1. rock-salt zirconium monocarbide (space group Fm-3m), -1.5% equibiaxial strain in (001): PBEsol calculated VBM–CBM gap 0.00 eV
2. silicon carbide (space group P3m1): GW (G₀W₀@PBE) calculated VBM–CBM gap 2.63 eV [measured: SiC (3C): band gap = 2.3 eV (indirect; same value listed for 0 K and room temperature)]
3. B2AsSb (space group R3m), +3% equibiaxial strain in (11-20): HSE06@PBE calculated VBM–CBM gap 0.98 eV
4. half-Heusler ScPtSb: GW (G₀W₀@PBEsol) calculated VBM–CBM gap 0.80 eV
5. cesium silver antimony chloride double perovskite (space group Fm-3m), +3.6% equibiaxial strain in (111): WC calculated VBM–CBM gap 1.04 eV
6. zinc-blende mercuric selenide (space group F-43m), at p = 8 GPa: WC calculated VBM–CBM gap 0.00 eV [measured: HgSe (F-43m) at ambient pressure: band gap = 0.0 eV (zero-gap material)]
7. zirconium silicon selenide (space group P4/nmm): PBEsol calculated VBM–CBM gap 0.00 eV
8. normal spinel magnesium orthostannate (space group Fd-3m): PBE+D3 calculated VBM–CBM gap 2.11 eV
9. cubic boron nitride, uniaxially strained by -1% along [110]: HSE06 calculated VBM–CBM gap 5.71 eV [measured: unstrained BN (cubic, F-43m): band gap = 6.4 eV]
10. NaCl-type yttrium arsenide: optB86b-vdW calculated VBM–CBM gap 0.00 eV
11. SnGeO4 (space group I41md): HSE06@PBE calculated VBM–CBM gap 2.84 eV
12. zinc-blende cadmium selenide, at p = 1.5 GPa: HSE06 calculated VBM–CBM gap 1.30 eV [measured: CdSe (sphalerite, F-43m) at ambient pressure: band gap = 1.7 eV (300 K, direct)]